Calculated properties

DFT-PBE run on rhombohedral lithium gallium ditelluride (LiGaTe2) (R3m), (11-20) surface, 6.6 Å film finished: ionization potential = 5.42 eV
DFT-PBE run on rhombohedral MgZn3O4 (R-3m), (11-20) surface, 7.6 Å film finished: ionization potential = 4.84 eV